Relaxed structures from a DFT study of an O vacancy near the interface of orthorhombic Hf0.5Zr0.5O2(100) on amorphous Al2O3

They can include metastable forms and reference structures, such as a clean host or a free molecule. Learned potentials proposed many of the starting structures, and made any amorphous part.

A periodic cell (Al54Hf25O180Zr25, charge +1, net moment 1 μB), relaxed in HSE06:
284
Lattice="11.3069 0 0 0.0483 11.343 0 0 0 24.4208" pbc="T T T"
O 6.202 1.593 0.106
O 7.103 3.964 0.078
O 3.617 8.175 0.117
O 7.534 8.667 0.096
O 4.477 10.775 0.091
O 1.39 3.389 0.183
O 4.694 4.489 0.228
O 8.625 6.103 0.173
O 10.068 10.075 0.39
O 8.942 2.181 0.467
O 11.13 6.456 0.518
O 1.792 10.989 0.527
Zr 6.399 11.108 0.94
Zr 4.139 6.38 1.048
Zr 1.902 1.63 1.141
Zr 8.86 4.255 1.151
Zr 11.09 8.312 1.223
Hf 1.07 5.063 1.419
Hf 9.854 0.62 1.549
Hf 5.53 3.043 1.465
Hf 7.543 7.215 1.498
Hf 3.232 9.733 1.456
O 3.767 1.827 1.816
O 8.142 10.96 1.962
O 10.637 4.05 2.08
O 1.519 8.617 2.076
O 5.913 6.196 2.236
O 9.436 7.932 2.42
O 0.398 1.152 2.496
O 2.784 5.654 2.524
O 5.067 10.227 2.467
O 7.292 3.424 2.573
O 6.042 1.225 2.712
O 3.836 8.014 2.738
O 1.609 3.411 2.799
O 8.352 5.678 2.799
O 10.533 10.308 2.879
O 0.364 6.422 3.1
O 7.081 8.557 3.096
O 2.63 10.961 3.116
O 9.377 1.789 3.203
O 4.866 3.962 3.216
Zr 4.327 0.649 3.717
Zr 8.771 9.666 3.696
Zr 11.129 2.902 3.778
Zr 2.093 7.44 3.782
Zr 6.572 5.14 3.856
Hf 7.543 1.857 4.073
Hf 3.057 4.098 4.111
Hf 9.868 6.384 4.072
Hf 5.308 8.663 4.08
Hf 0.786 10.908 4.1
O 3.176 2.038 4.64
O 7.72 11.13 4.635
O 10.002 4.355 4.675
O 5.438 6.631 4.707
O 0.941 8.874 4.66
O 0.138 1.297 5.132
O 2.4 5.841 5.125
O 9.204 8.118 5.088
O 4.679 10.404 5.119
O 6.924 3.55 5.188
O 5.797 1.311 5.375
O 1.3 3.563 5.416
O 8.083 5.845 5.385
O 3.542 8.139 5.387
O 10.375 10.385 5.457
O 8.837 2.051 5.826
O 4.333 4.319 5.843
O 11.117 6.595 5.815
O 6.615 8.877 5.8
O 2.081 11.11 5.838
Zr 1.934 1.8 6.401
Zr 8.729 4.098 6.404
Zr 4.21 6.38 6.397
Zr 10.992 8.645 6.399
Zr 6.495 10.913 6.378
Hf 9.965 0.632 6.726
Hf 5.473 2.889 6.734
Hf 0.946 5.162 6.718
Hf 7.743 7.438 6.704
Hf 3.243 9.714 6.739
O 3.762 1.738 7.311
O 10.558 4.023 7.319
O 6.057 6.294 7.26
O 1.51 8.623 7.322
O 8.296 10.847 7.317
O 0.439 1.131 7.746
O 2.708 5.694 7.709
O 7.237 3.435 7.761
O 9.499 7.975 7.761
O 5.033 10.225 7.801
O 6.124 1.172 8.035
O 8.424 5.693 7.998
O 3.881 7.979 8.007
O 1.589 3.413 8.055
O 10.618 10.223 8.059
O 9.386 1.809 8.48
O 4.883 4.006 8.488
O 0.361 6.325 8.466
O 7.149 8.543 8.463
O 2.676 10.822 8.518
Zr 4.376 0.596 9.039
Zr 11.086 2.896 9.038
Zr 6.592 5.187 9.005
Zr 2.108 7.401 8.998
Zr 8.816 9.732 9.073
Hf 9.855 6.419 9.338
Hf 0.808 10.822 9.305
Hf 7.573 1.896 9.393
Hf 3.081 4.019 9.357
Hf 5.358 8.598 9.401
O 5.345 6.561 9.833
O 3.187 1.982 9.938
O 10.078 4.417 10.019
O 0.913 8.808 9.955
O 7.733 11.213 9.973
O 2.429 5.748 10.235
O 0.16 1.212 10.311
O 7.011 3.63 10.346
O 9.284 8.146 10.421
O 4.73 10.356 10.525
O 8.037 5.929 10.553
O 5.737 1.375 10.713
O 1.291 3.492 10.714
O 3.497 8.085 10.674
O 10.344 10.435 10.676
O 6.777 8.928 11.024
O 8.885 2.103 11.135
O 4.333 4.246 11.239
O 11.058 6.652 11.237
O 2.07 10.934 11.22
Zr 1.879 1.58 11.514
Zr 4.048 6.283 11.625
Zr 11.032 8.733 11.638
Zr 8.597 4.214 11.651
Zr 6.531 10.896 11.692
Hf 0.754 5.058 11.883
Hf 7.827 7.44 11.956
Hf 10.012 0.731 12.061
Hf 3.386 9.568 12.121
Hf 5.312 2.744 12.241
O 5.87 6.835 12.326
O 8.46 10.808 12.649
O 10.414 4.139 12.666
O 2.281 5.993 12.707
O 3.397 1.974 12.767
O 1.431 8.61 12.833
O 0.393 1.648 12.913
O 7.096 3.401 12.97
O 8.289 5.762 13.118
O 6.1 0.91 13.208
O 9.466 8.197 13.222
O 5.233 9.772 13.193
O 10.925 10.362 13.306
O 3.779 7.721 13.439
O 9.445 1.973 13.869
Al 10.967 2.991 13.942
O 1.342 3.907 13.863
Al 5.568 7.73 13.875
O 2.884 10.444 13.911
Al 9.255 9.892 14.015
O 4.389 3.794 14.124
Al 2.075 7.173 14.073
Al 2.854 2.921 14.174
Al 7.941 2.719 14.342
Al 1.211 9.912 14.255
O 0.257 6.412 14.499
Al 6.506 0.254 14.799
Al 7.655 5.702 14.768
O 5.896 6.048 14.781
Al 10.109 7.385 14.782
Al 4.278 9.939 14.982
Al 4.436 5.148 15.213
O 7.959 10.49 15.172
O 2.732 5.806 15.318
O 1.635 8.427 15.324
O 8.127 4.117 15.413
Al 0.953 4.983 15.405
O 7.091 1.738 15.462
O 5.409 8.527 15.452
O 10.188 9.053 15.472
O 2.282 2.18 15.561
O 10.816 3.86 15.588
O 8.838 6.644 15.732
O 0.833 10.987 15.68
O 5.167 11.277 15.785
Al 1.661 0.954 16.53
O 3.328 9.896 16.509
Al 9.389 3.94 16.68
Al 11.126 9.964 16.678
Al 8.294 10.254 16.917
O 4.425 4.871 16.959
Al 6.161 8.13 17.009
Al 2.287 8.623 16.975
Al 7.361 1.942 17.164
O 1.176 5.223 17.229
O 9.107 2.288 17.309
O 7.885 8.612 17.343
O 6.655 6.434 17.429
Al 2.921 5.631 17.538
O 9.868 10.868 17.463
Al 4.393 10.99 17.472
O 7.342 0.236 17.701
Al 8.569 6.868 17.697
O 2.819 0.626 17.827
O 0.477 1.365 17.792
O 6.475 3.214 17.793
O 3.136 7.348 17.788
Al 5.94 4.83 17.899
O 0.82 9.165 17.874
O 5.37 9.389 17.935
O 9.043 5.073 17.981
Al 10.114 1.154 18.279
O 10.355 7.165 18.252
Al 0.213 5.846 18.594
O 5.105 0.32 18.961
Al 1.674 1.066 19.18
O 3.129 5.321 19.335
Al 0.082 8.318 19.332
Al 6.921 0.089 19.424
O 1.237 6.969 19.494
Al 5.027 9.181 19.62
O 5.883 4.899 19.665
O 8.005 6.785 19.714
O 10.217 2.118 19.805
O 1.702 2.821 19.769
O 10.871 4.729 19.79
Al 3.079 7.221 19.791
O 5.018 7.447 19.881
O 3.252 9.172 19.857
O 8.823 0.178 19.959
Al 9.065 5.123 19.972
O 0.554 11.174 20
O 9.858 8.888 20.152
O 6.837 1.614 20.333
O 8.13 3.694 20.318
Al 3.073 3.857 20.277
Al 6.331 6.42 20.341
O 6.425 10.025 20.349
Al 4.478 1.058 20.425
O 4.473 2.815 20.355
Al 0.109 3.197 20.427
O 2.803 0.51 20.485
Al 6.293 3.359 20.511
Al 8.615 1.973 20.636
Al 2.081 10.22 20.749
Al 10.27 10.58 20.666
O 0.849 8.921 20.984
Al 8.921 7.691 21.151
O 9.328 5.987 21.575
O 3.05 7.16 21.817
O 5.014 0.291 21.96
O 2.522 4.287 21.957
O 7.748 8.705 22.03
O 0.224 2.765 22.139
O 6.434 6.237 22.081
Al 6.327 10.293 22.104
O 6.261 3.502 22.312
O 8.747 2.05 22.402
Al 0.274 8.111 22.423
O 2.793 10.091 22.424
O 10.288 10.559 22.417
O 0.472 6.354 22.455
O 5.305 8.886 22.55
Al 2.13 5.898 22.654
Al 3.604 8.549 22.807
Al 1.796 2.977 22.935
O 9.867 7.981 22.909
Al 3.649 0.141 23.096
Al 6.597 7.769 23.105
Al 10.062 5.997 23.302
O 2.726 1.59 23.399
Al 7.331 2.484 23.439
Al 10.187 2.47 23.418
Al 6.06 4.971 23.416
Al 8.84 9.574 23.411
O 7.421 10.861 23.399
O 10.032 4.221 23.791
O 0.804 8.941 23.845
Al 0.23 10.678 23.83
O 11.122 1.096 24.246
O 5.918 6.68 24.332
O 2.417 5.826 24.383

A periodic cell (Al54Hf25O180Zr25), relaxed in HSE06:
284
Lattice="11.3069 0 0 0.0483 11.343 0 0 0 24.4208" pbc="T T T"
O 6.194 1.599 0.099
O 7.101 3.964 0.067
O 3.615 8.175 0.12
O 7.547 8.656 0.094
O 4.471 10.782 0.093
O 1.379 3.387 0.173
O 4.693 4.492 0.227
O 8.624 6.098 0.173
O 10.07 10.069 0.396
O 8.95 2.183 0.481
O 11.128 6.452 0.517
O 1.789 10.989 0.528
Zr 6.395 11.118 0.943
Zr 1.897 1.632 1.139
Zr 4.137 6.383 1.053
Zr 8.857 4.25 1.152
Zr 11.09 8.305 1.23
Hf 1.069 5.062 1.42
Hf 5.526 3.047 1.467
Hf 7.545 7.212 1.502
Hf 3.232 9.736 1.459
Hf 9.852 0.618 1.554
O 3.763 1.833 1.807
O 8.138 10.96 1.958
O 10.635 4.052 2.079
O 1.52 8.619 2.078
O 5.911 6.193 2.236
O 9.434 7.931 2.421
O 0.397 1.153 2.496
O 2.781 5.656 2.526
O 5.067 10.228 2.464
O 7.288 3.425 2.571
O 6.037 1.229 2.708
O 3.836 8.014 2.737
O 1.607 3.414 2.795
O 8.349 5.676 2.798
O 10.528 10.309 2.884
O 0.362 6.427 3.094
O 7.079 8.556 3.094
O 2.629 10.962 3.115
O 9.375 1.788 3.206
O 4.862 3.963 3.215
Zr 4.324 0.65 3.723
Zr 8.768 9.665 3.704
Zr 11.126 2.904 3.782
Zr 2.092 7.442 3.787
Zr 6.569 5.142 3.863
Hf 7.54 1.858 4.079
Hf 3.053 4.1 4.117
Hf 9.865 6.383 4.076
Hf 5.307 8.664 4.083
Hf 0.783 10.909 4.106
O 3.169 2.039 4.631
O 7.715 11.132 4.628
O 9.995 4.354 4.669
O 5.433 6.631 4.707
O 0.938 8.875 4.658
O 0.132 1.299 5.131
O 2.395 5.844 5.128
O 9.2 8.118 5.087
O 4.675 10.406 5.112
O 6.92 3.553 5.191
O 5.794 1.313 5.373
O 1.298 3.566 5.414
O 8.08 5.848 5.382
O 3.541 8.14 5.382
O 10.374 10.384 5.459
O 8.828 2.05 5.826
O 4.33 4.32 5.841
O 11.112 6.593 5.81
O 6.611 8.878 5.797
O 2.077 11.112 5.832
Zr 1.928 1.803 6.408
Zr 8.722 4.102 6.412
Zr 4.207 6.383 6.408
Zr 10.987 8.644 6.407
Zr 6.491 10.916 6.385
Hf 9.958 0.633 6.733
Hf 5.469 2.892 6.746
Hf 0.939 5.163 6.73
Hf 7.737 7.438 6.714
Hf 3.236 9.714 6.741
O 3.759 1.737 7.296
O 10.553 4.013 7.304
O 6.056 6.289 7.258
O 1.505 8.618 7.313
O 8.293 10.845 7.309
O 0.435 1.131 7.743
O 2.707 5.691 7.715
O 7.238 3.434 7.771
O 9.495 7.976 7.762
O 5.026 10.227 7.786
O 6.119 1.171 8.033
O 8.42 5.697 7.991
O 3.87 7.981 7.997
O 1.578 3.416 8.053
O 10.616 10.225 8.06
O 9.378 1.799 8.482
O 4.876 4 8.486
O 0.348 6.328 8.457
O 7.149 8.547 8.466
O 2.668 10.819 8.506
Zr 4.369 0.591 9.042
Zr 11.079 2.895 9.044
Zr 6.597 5.184 9.024
Zr 2.101 7.403 9.007
Zr 8.822 9.728 9.082
Hf 0.806 10.826 9.315
Hf 7.566 1.881 9.408
Hf 3.076 4.022 9.368
Hf 9.839 6.425 9.356
Hf 5.355 8.598 9.407
O 5.326 6.557 9.806
O 3.162 1.972 9.914
O 0.909 8.811 9.947
O 10.059 4.409 9.988
O 7.715 11.189 9.969
O 2.392 5.749 10.243
O 0.151 1.219 10.311
O 6.973 3.61 10.366
O 9.277 8.155 10.43
O 8.028 5.914 10.545
O 4.72 10.359 10.492
O 5.719 1.361 10.711
O 1.289 3.492 10.717
O 3.499 8.094 10.662
O 10.346 10.44 10.678
O 8.871 2.088 11.132
O 6.704 8.884 11.058
O 4.292 4.231 11.212
O 11.072 6.647 11.22
O 2.057 10.94 11.209
Zr 1.872 1.583 11.517
Zr 8.607 4.223 11.649
Zr 4.073 6.295 11.619
Zr 11.021 8.729 11.645
Zr 6.502 10.89 11.718
Hf 0.797 5.08 11.884
Hf 7.791 7.437 12.047
Hf 9.997 0.722 12.076
Hf 3.392 9.585 12.126
Hf 5.338 2.776 12.21
O 5.881 6.613 12.323
O 10.455 4.13 12.623
O 8.456 10.776 12.637
O 3.416 1.962 12.738
O 2.327 5.991 12.734
O 1.433 8.598 12.834
O 0.385 1.636 12.922
O 7.092 3.461 12.963
O 8.389 5.735 13.116
O 6.209 0.991 13.202
O 9.527 8.175 13.219
O 5.16 9.998 13.163
O 10.908 10.356 13.316
O 3.86 7.769 13.405
O 9.421 2.007 13.858
Al 10.961 3.003 13.925
O 1.363 3.89 13.872
Al 5.731 7.634 13.914
O 2.843 10.448 13.917
Al 9.219 9.854 14.015
O 4.396 3.773 14.115
Al 2.128 7.193 14.065
Al 2.872 2.892 14.155
Al 7.907 2.747 14.336
Al 1.189 9.902 14.255
O 0.287 6.41 14.483
Al 7.677 5.77 14.741
Al 6.513 0.29 14.795
O 5.899 5.986 14.845
Al 10.137 7.375 14.781
Al 4.28 9.945 14.948
Al 4.439 5.106 15.225
O 7.981 10.549 15.188
O 2.754 5.807 15.336
O 1.646 8.419 15.326
O 8.107 4.154 15.397
Al 0.969 4.989 15.392
O 5.372 8.523 15.438
O 7.068 1.778 15.486
O 2.339 2.133 15.544
O 10.181 9.046 15.488
O 10.817 3.884 15.568
O 0.824 10.976 15.691
O 8.91 6.607 15.771
O 5.179 11.278 15.779
Al 1.704 0.921 16.515
O 3.327 9.914 16.497
Al 9.377 4.002 16.638
Al 11.12 9.956 16.688
Al 8.304 10.283 16.922
O 4.426 4.846 16.977
Al 6.17 8.147 16.975
Al 2.299 8.632 16.971
Al 7.372 1.969 17.178
O 1.178 5.222 17.227
O 9.123 2.332 17.258
O 7.897 8.632 17.329
O 6.66 6.46 17.44
Al 2.925 5.633 17.525
O 9.884 10.897 17.484
Al 4.411 10.986 17.459
O 7.377 0.267 17.734
Al 8.576 6.877 17.693
O 2.838 0.614 17.837
O 0.525 1.395 17.767
O 6.492 3.226 17.846
O 3.131 7.35 17.795
Al 5.953 4.848 17.898
O 0.822 9.156 17.878
O 5.376 9.389 17.926
O 9.024 5.076 17.994
Al 10.161 1.223 18.179
O 10.359 7.155 18.273
Al 0.219 5.834 18.601
O 5.115 0.313 18.957
Al 1.693 1.058 19.178
O 3.122 5.317 19.333
Al 0.089 8.311 19.34
Al 6.926 0.078 19.448
O 1.236 6.957 19.509
Al 5.015 9.179 19.605
O 5.889 4.918 19.667
O 8.003 6.798 19.721
O 10.191 2.066 19.77
O 1.69 2.807 19.777
O 10.864 4.698 19.778
Al 3.076 7.215 19.789
O 3.243 9.17 19.849
O 5.006 7.449 19.889
Al 9.058 5.115 19.962
O 0.563 11.174 20.004
O 8.749 0.131 20.091
O 9.868 8.887 20.156
O 6.805 1.618 20.342
O 4.464 2.82 20.343
O 8.138 3.676 20.322
Al 3.06 3.854 20.273
Al 6.331 6.437 20.343
Al 4.499 1.061 20.421
Al 0.082 3.159 20.41
O 6.4 10.01 20.354
O 2.819 0.508 20.489
Al 6.29 3.368 20.488
Al 8.593 1.939 20.645
Al 10.262 10.585 20.671
Al 2.083 10.22 20.75
O 0.858 8.915 20.99
Al 8.923 7.69 21.148
O 9.334 5.983 21.567
O 3.054 7.154 21.824
O 5.021 0.294 21.966
O 2.507 4.28 21.955
O 7.752 8.71 22.03
O 0.2 2.743 22.126
O 6.441 6.245 22.083
Al 6.331 10.287 22.106
O 6.245 3.517 22.297
O 8.73 2.051 22.411
Al 0.274 8.111 22.426
O 2.798 10.087 22.424
O 10.307 10.549 22.424
O 0.471 6.352 22.457
O 5.309 8.885 22.568
Al 2.128 5.893 22.656
Al 3.607 8.545 22.81
Al 1.774 2.967 22.924
O 9.867 7.975 22.908
Al 3.65 0.142 23.091
Al 6.605 7.771 23.11
Al 10.061 5.993 23.298
O 2.714 1.585 23.39
Al 7.302 2.495 23.418
Al 10.172 2.465 23.426
Al 6.056 4.98 23.413
Al 8.844 9.572 23.414
O 7.42 10.855 23.409
O 10.03 4.218 23.787
Al 0.234 10.672 23.837
O 0.806 8.934 23.852
O 11.119 1.093 24.248
O 5.916 6.681 24.333
O 2.417 5.824 24.385

A periodic cell (Al54Hf25O180Zr25), relaxed in HSE06:
284
Lattice="11.3069 0 0 0.0483 11.343 0 0 0 24.4208" pbc="T T T"
O 6.205 1.597 0.098
O 7.112 3.963 0.055
O 3.616 8.173 0.118
O 7.538 8.668 0.103
O 4.481 10.777 0.094
O 1.384 3.39 0.17
O 4.702 4.492 0.233
O 8.631 6.101 0.172
O 10.075 10.069 0.391
O 8.975 2.183 0.489
O 11.138 6.455 0.516
O 1.807 10.988 0.518
Zr 6.41 11.111 0.945
Zr 1.912 1.636 1.133
Zr 8.869 4.246 1.149
Zr 4.146 6.382 1.055
Zr 11.103 8.309 1.228
Hf 1.078 5.063 1.419
Hf 5.539 3.043 1.467
Hf 7.557 7.21 1.504
Hf 3.246 9.732 1.462
Hf 9.868 0.616 1.551
O 3.777 1.83 1.805
O 8.153 10.961 1.96
O 10.649 4.052 2.079
O 1.536 8.612 2.075
O 5.928 6.189 2.238
O 9.451 7.926 2.419
O 0.415 1.146 2.488
O 2.797 5.649 2.522
O 5.086 10.221 2.464
O 7.306 3.417 2.564
O 6.053 1.224 2.711
O 3.854 8.008 2.738
O 1.625 3.408 2.792
O 8.368 5.672 2.798
O 10.551 10.299 2.877
O 0.383 6.419 3.095
O 7.101 8.553 3.098
O 2.649 10.955 3.115
O 9.397 1.782 3.208
O 4.882 3.958 3.216
Zr 4.347 0.638 3.726
Zr 8.793 9.657 3.706
Zr 11.148 2.894 3.779
Zr 2.113 7.433 3.788
Zr 6.593 5.133 3.863
Hf 7.562 1.847 4.078
Hf 3.076 4.089 4.117
Hf 9.888 6.372 4.076
Hf 5.331 8.653 4.088
Hf 0.805 10.9 4.102
O 3.198 2.03 4.633
O 7.741 11.124 4.633
O 10.025 4.346 4.671
O 5.462 6.623 4.709
O 0.964 8.868 4.656
O 0.16 1.288 5.124
O 2.423 5.833 5.125
O 9.227 8.107 5.086
O 4.701 10.395 5.116
O 6.947 3.54 5.185
O 5.82 1.3 5.381
O 1.327 3.551 5.416
O 8.107 5.834 5.382
O 3.568 8.128 5.387
O 10.395 10.373 5.451
O 8.858 2.04 5.824
O 4.359 4.308 5.841
O 11.142 6.582 5.81
O 6.642 8.869 5.796
O 2.107 11.1 5.83
Zr 1.96 1.79 6.409
Zr 8.756 4.089 6.414
Zr 4.236 6.368 6.41
Zr 11.017 8.635 6.407
Zr 6.518 10.904 6.392
Hf 9.986 0.622 6.727
Hf 5.501 2.879 6.749
Hf 0.97 5.149 6.728
Hf 7.771 7.427 6.713
Hf 3.265 9.703 6.745
O 3.788 1.731 7.311
O 10.587 4.002 7.312
O 6.085 6.277 7.261
O 1.539 8.606 7.312
O 8.32 10.84 7.319
O 0.463 1.121 7.729
O 2.738 5.678 7.711
O 7.269 3.421 7.759
O 9.532 7.96 7.759
O 5.056 10.214 7.795
O 6.148 1.162 8.046
O 8.456 5.681 7.988
O 3.904 7.965 8.009
O 10.651 10.211 8.044
O 1.618 3.401 8.065
O 7.179 8.531 8.447
O 9.417 1.783 8.483
O 4.911 3.995 8.491
O 0.394 6.308 8.455
O 2.701 10.824 8.5
Zr 6.637 5.164 9.014
Zr 2.133 7.389 9.015
Zr 4.399 0.588 9.054
Zr 11.12 2.868 9.054
Zr 8.855 9.718 9.085
Hf 0.837 10.817 9.303
Hf 7.621 1.855 9.424
Hf 3.112 4.011 9.376
Hf 9.896 6.393 9.353
Hf 5.399 8.581 9.403
O 5.397 6.544 9.837
O 0.954 8.817 9.939
O 3.221 1.98 9.955
O 10.09 4.373 10.004
O 7.735 11.18 9.983
O 2.472 5.744 10.247
O 0.224 1.197 10.294
O 7.045 3.596 10.345
O 9.32 8.121 10.409
O 8.081 5.888 10.543
O 4.763 10.336 10.512
O 10.315 10.439 10.64
O 5.757 1.354 10.722
O 1.323 3.49 10.731
O 3.547 8.066 10.669
O 6.811 8.909 10.996
O 8.911 2.03 11.169
O 4.382 4.251 11.235
O 11.13 6.619 11.189
O 2.14 10.934 11.195
Zr 1.881 1.564 11.536
Zr 4.117 6.288 11.648
Zr 8.633 4.166 11.655
Zr 11.066 8.761 11.655
Zr 6.533 10.865 11.703
Hf 0.805 5.063 11.902
Hf 7.885 7.426 11.953
Hf 3.401 9.543 12.117
Hf 10.009 0.607 12.202
Hf 5.327 2.734 12.228
O 5.931 6.868 12.338
O 10.451 4.136 12.664
O 2.365 5.942 12.734
O 8.434 10.697 12.732
O 3.412 1.998 12.773
O 1.522 8.538 12.788
O 0.39 1.654 12.932
O 7.106 3.383 12.965
O 8.308 5.731 13.103
O 9.619 8.091 13.129
O 11.156 10.358 13.089
O 6.085 0.916 13.214
O 5.232 9.786 13.188
O 3.844 7.716 13.442
O 9.435 1.976 13.912
Al 10.969 2.992 13.949
O 1.363 3.895 13.912
Al 5.7 7.854 13.864
O 2.889 10.438 13.905
Al 2.123 7.176 14.048
O 4.407 3.823 14.143
Al 8.504 9.425 14.059
Al 2.886 2.924 14.198
Al 1.214 9.918 14.193
Al 7.923 2.725 14.362
O 0.299 6.391 14.463
Al 10.165 7.377 14.744
Al 6.375 0.332 14.842
Al 7.681 5.738 14.751
O 5.939 6.101 14.789
Al 4.226 9.936 15.013
Al 4.473 5.205 15.197
O 1.581 8.431 15.287
O 7.716 10.513 15.271
O 8.097 4.138 15.414
Al 0.956 4.986 15.402
O 2.752 5.836 15.355
O 10.011 9.059 15.397
O 7.012 1.797 15.492
O 5.351 8.552 15.475
O 2.328 2.117 15.554
O 10.804 3.881 15.589
O 0.783 10.973 15.636
O 8.911 6.61 15.736
O 5.041 11.333 15.808
Al 1.65 0.908 16.506
O 3.261 9.897 16.53
Al 11.008 9.959 16.57
Al 9.369 3.989 16.659
O 4.444 4.911 16.949
Al 6.144 8.149 17.004
Al 2.199 8.631 16.953
Al 8.215 10.298 16.954
Al 7.329 1.985 17.189
O 1.161 5.237 17.223
O 9.079 2.328 17.274
O 6.653 6.459 17.434
O 7.871 8.627 17.35
O 9.815 10.909 17.428
Al 2.915 5.661 17.483
Al 4.336 10.989 17.494
Al 8.558 6.877 17.685
O 7.309 0.293 17.757
O 2.776 0.611 17.846
O 0.469 1.388 17.753
O 3.079 7.378 17.781
O 0.704 9.163 17.804
O 6.443 3.227 17.875
Al 5.936 4.861 17.909
O 5.353 9.411 17.93
O 8.987 5.076 17.991
Al 10.11 1.201 18.196
O 10.326 7.143 18.271
Al 0.211 5.846 18.604
O 5.055 0.298 18.997
Al 1.637 1.071 19.173
O 3.096 5.335 19.303
Al 0.039 8.334 19.308
Al 6.884 0.099 19.468
O 1.208 6.995 19.495
Al 4.992 9.209 19.613
O 5.854 4.934 19.675
O 7.978 6.8 19.728
O 10.174 2.091 19.77
O 1.663 2.827 19.752
O 10.844 4.717 19.775
Al 3.048 7.238 19.765
O 3.216 9.193 19.842
O 4.985 7.471 19.873
Al 9.035 5.129 19.961
O 0.521 11.178 19.983
O 8.745 0.155 20.05
O 9.829 8.897 20.145
Al 3.036 3.872 20.25
O 4.436 2.83 20.337
O 8.111 3.691 20.318
Al 6.303 6.454 20.348
Al 4.437 1.073 20.443
O 6.788 1.629 20.359
Al 0.065 3.179 20.409
O 6.394 10.016 20.363
O 2.758 0.532 20.504
Al 6.263 3.377 20.482
Al 8.579 1.96 20.64
Al 2.051 10.232 20.75
Al 10.236 10.588 20.668
O 0.821 8.935 20.977
Al 8.904 7.691 21.15
O 9.319 5.986 21.569
O 3.033 7.167 21.813
O 2.493 4.288 21.94
O 4.991 0.297 21.969
O 7.739 8.709 22.037
O 0.196 2.748 22.121
O 6.415 6.255 22.085
Al 6.309 10.295 22.114
O 6.223 3.524 22.292
O 8.722 2.06 22.409
Al 0.266 8.111 22.414
O 2.781 10.089 22.42
O 10.285 10.557 22.42
O 0.464 6.353 22.451
O 5.293 8.887 22.566
Al 2.122 5.898 22.651
Al 3.59 8.547 22.809
Al 1.771 2.972 22.918
O 9.861 7.979 22.901
Al 3.63 0.135 23.109
Al 6.592 7.779 23.116
Al 10.058 5.995 23.296
O 2.716 1.595 23.39
Al 7.283 2.5 23.399
Al 10.171 2.464 23.425
Al 6.054 4.984 23.415
Al 8.839 9.574 23.411
O 7.413 10.859 23.402
O 10.035 4.22 23.783
O 0.805 8.934 23.838
Al 0.234 10.672 23.827
O 11.129 1.089 24.236
O 5.924 6.683 24.341
O 2.425 5.824 24.378
